Simulation summary

1. Si on Hf's site in a stack of monoclinic HfO2(010) between TiN(001) electrodes, 3.1 Å from the electrode's outer plane at interface 1, in the monoclinic HfO2, at a site bonded to 7 O, 9.4×10¹³ per cm²: LAK (remark: one site in one model; includes another atom's leaving its site; includes a wider rearrangement of the stack; not checked against measurements) defect formation energy at the electrode's Fermi energy, with chemical potentials taken from Si and hcp Hf 1.88 eV